{"compound": "tetragonal Cd2 Mg1 O5 Zn2", "space_group": "I-4m2, no. 119", "method": "r2SCAN+rVV10", "calculated minimum direct band gap [eV]": 0.772}
{"compound": "tetragonal C12H36Br2P4Tc", "space_group": "I-42m, no. 121", "system": "at a pressure of 2 GPa", "method": "PBEsol", "total magnetic moment per atom [μ_B/atom]": 0.02}